Simulation summary

At the dielectric-dependent range-separated hybrid r²SCAN level, Hf adatom on a freestanding 2H-MoSe₂ monolayer (remark: a charge is only barely stable) shows a q at EF = E_VBM + Eg/2 of 1 e, a most positive stable charge state of 2 e and a smallest stable q (signed) of -1 e.